First-principles data

When hole transport in rhombohedral SnGeO3 (R-3) is calculated with r2SCAN+SOC, the Seebeck coefficient (1e+18 cm⁻³ doping, 300 K) is 411 μV K⁻¹, the Seebeck coefficient (1e+19 cm⁻³ doping, 300 K) is 220 μV K⁻¹ and the Seebeck coefficient (1e+20 cm⁻³ doping, 300 K) is 73 μV K⁻¹.